Simulation summary

compound, space group, system, theory, remark, substitution energy [eV]
AlCdCuTe₃, Cm, "substitutional manganese on the copper site, 1/6 substitution", HSE06, doubtful: it includes the strain energy of another functional's geometry, 0.56
nickel tungsten oxide, P2/c, "substitutional phosphorus on the nickel site, 1/4 substitution", r²SCAN, not the ground state, 1.84
GaPtRh₂Sc₄, R3̄m, "substitutional tin on the gallium site, 1/4 substitution", SG4, doubtful: it includes the strain energy of another functional's geometry, 0.16
Sc2Hf2Co3, R-3m, "Zr substituting for Sc, 1 in 8", r²SCAN-L, doubtful: it includes the strain energy of another functional's geometry, 0.22
ordered Sn₀.₂₅Ge₀.₇₅Se₀.₈₇₅Te₀.₁₂₅, Cm, "substitutional indium on the germanium site (site 1 of 5), 1/12 substitution", rVV10, -, 0.04
SnNbK₂O₆, Fm3̄m, "substitutional lead on the tin site, 1/4 substitution", PBEsol, -, 2.94
Al₂ZnBa₂, C2/m, "substitutional mercury on the zinc site, 1/7 substitution", r²SCAN, -, -0.32
D022 vanadium trialuminide, -, "substitutional iridium on the vanadium site, 1/9 substitution", PBEsol, -, -0.24
Sn₄TaS₆Se₄, P3m1, "substitutional nitrogen on the sulfur site (site 6 of 6), 1/18 substitution", r²SCAN+D3(BJ), -, 2.93
Y₄C₅, Pbam, "substitutional lanthanum on the yttrium site (5-fold site), 1/16 substitution", r²SCAN, -, 0.49
Pt3Ni4Ge4, P3m1, "Pd substituting for Pt (14-fold site), 1 in 9", r²SCAN, -, -0.07
PtBaGe₃, I4mm, "substitutional copper on the platinum site, 1/5 substitution", r²SCAN+rVV10, -, 1.54
IrW₃Ta₄, Pmmm, "substitutional niobium on the tantalum site (next to 2 Ir and 6 W), 1/16 substitution", optB86b-vdW, doubtful: it includes the strain energy of another functional's geometry, 0.19
L12 SnPd₃, Pm3̄m, "substitutional bismuth on the palladium site, 1/24 substitution", vdW-DF2, doubtful, 1.84
titanium(II) oxide, P6̄2m, "substitutional platinum on the titanium site (6-fold site), 1/18 substitution", PBEsol, -, 6.51
WNb₂Hf₂C₅, R3m, "substitutional nitrogen on the carbon site (next to 3 Hf and 3 W), 1/20 substitution", r²SCAN, -, -1.27